DFT results

Formula & Symmetry & Method & Result \\
\hline
Sr$_3$Ru$_4$Sn$_4$ intermetallic & I$\bar{4}$2m, no. 121 & PBEsol & N(E) within ~0.4 eV of E$_F$ 0.695 states/eV per atom \\
scandium titanium antimonide (ScTi$_2$Sb) & Cmcm, no. 63 & HLE17 & N(E) within ~0.2 eV of E$_F$ 1.130 states/eV per atom \\